First-principles data

r²SCAN+rVV10 run on Ag2O(110) [Pn-3m]/CsPbBr3(110) [Pm-3m] stack finished: work of separation (WoS) = 0.607 J/m2, shortest nearest-neighbor distance across the interface = 2.30 angstrom, interface dipole Δ = -0.567 eV
r²SCAN+rVV10 run on 2L-VAgP2Se6 (remark: this method failed a lab check: work of separation) finished: reversible work of separation per unit interface area = 0.262 J/m2